Computed values

With PBE, we obtain for the (001) surface of CoGa2 (P4/mmm, tetragonal) (22.8 Å slab) a WF of 4.2 eV.